Calculated properties

Crystal & Symmetry & Method & Magnetization M [μ_B/atom] \\
\hline
Ca3 Cd1 O5 Sr1 & R3m & r2SCAN & 0.0 \\